DFT results

According to r2SCAN, Se on the Te site (Se_{Te}) (site 1 of 4) in monoclinic CuGa₅Te₈ (C2) (sublattice concentration 1/24) has a cell length a of 8.450 Å, a cell length b of 11.87 Å, a unit-cell parameter c of 8.427 Å, a doped-site bond distance d_avg, averaged over the 3 nearest neighbours of 2.517 Å and a volumetric strain based on volume per atom of -0.874 %. According to HSE06, trigonal GaBP₂ (P3m1) has a calculated minimum vertical band gap of 1.285 eV. At the rVV10 level, the neutral N interstitial (Nᵢ) in tetragonal Ta₂Ge (I4/mcm) (Ta-rich environment, 24 atoms per supercell) shows a defect formation enthalpy ΔH_f of -0.42 eV. According to PET-MAD-S 1.6 (machine-learned potential), the (110) facet of orthorhombic Hf₂InB₂ (Cmmm) (12.1 Å thick) has a surface energy of 2.27 J m⁻². At the HSE06 level, the (110) facet of orthorhombic In₂GaAs₃ (C222₁) (17.0 Å thick) shows a CBM depth below vacuum of 3.67 eV. According to B1WC, Se on the Cl site (Se_{Cl}) in tetragonal Ag₂ZnCl₄ (I4̄) (12.5% Se doping) (remark: doubtful: the cells may differ in a second way, such as a distortion that only some of them made, so their differences needn't come from the stated change) has a calculated largest gap near E_F of 1.548 eV, a calculated energy gap between occupied and unoccupied states of 1.233 eV and a max. atomic spin moment m_s of 0.434 μ_B. At the r2SCAN level, the (101̄0) facet of rhombohedral ZnPbF₆ (R3̄) (7.6 Å thick) shows an average distance from each atom to its closest neighbor of 1.975 Å, a film thickness (nucleus to nucleus) of 8.661 Å and a smallest interatomic separation of 1.760 Å. According to PBEsol, the (110) surface of Mg4ZnGa (P4/mmm) (6.9 Å film) (remark: doubtful) has an electronic DOS in a window of about ±0.2 eV centered on the Fermi energy of 0.474 states/eV per atom.